DFT results

| crystal | space group | theory | heat of formation [eV atom⁻¹] | measured |
|---|---|---|---|---|
| mercuric sulfate (HgSO₄) | Pmn2₁, No. 31 | PBEsol | -1.10 | formation enthalpy = -707.5 kJ/mol (298 K) |